1T-TiSe2 (P-3m1): theory against experiment

C44. Calculations give 17.61 GPa with rev-vdW-DF2, 16.7 GPa with optB86b-vdW, 16.3 GPa with GGA-PBEsol, 2.2 GPa with PBE0, 10.9 GPa with HSEsol, 22.7 GPa with DFT-LDA, 13.6 GPa with optB88-vdW, 15.27 GPa with r2SCAN+D3(BJ), 7.4 GPa with r2SCAN meta-GGA, 6.8 GPa with vdW-DF2, 2.1 GPa with GGA-PBE, 6.7 GPa with r2SCAN0, 11.4 GPa with r2SCAN+D4 and 13.7 GPa with r2SCAN+rVV10. Experiment gives 14.3 GPa (trigonal, single crystal, inelastic neutron scattering).

Cohesive energy. Calculations give 4.74 eV/atom with r2SCAN+rVV10 and 4.54 eV/atom with r2SCAN meta-GGA. Experiment gives 4.49 eV per atom (heats of formation).

Density. Calculations give 5.17 g/cm³ with r2SCAN+rVV10, 5.31 g/cm³ with rev-vdW-DF2, 5.1 g/cm³ with r2SCAN+D4, 5.45 g/cm³ with vdW-DF-cx, 5.078 g/cm³ with rVV10, 5.49 g/cm³ with GGA-PBEsol, 5.14 g/cm³ with optB88-vdW, 5.558 g/cm³ with PBE+D3(BJ), 4.93 g/cm³ with r2SCAN meta-GGA, 5.3 g/cm³ with optB86b-vdW, 5.232 g/cm³ with r2SCAN+D3(BJ) and 5.36 g/cm³ with vdW-DF3-opt2. In the lab it is 5.26 g/cm³ (hexagonal).